{"compound": "V6Bi3Sb", "space_group": "R3m, rhombohedral", "method": "optB86b-vdW", "density of states within about 0.4 eV of the Fermi energy [states/eV per atom]": 0.928}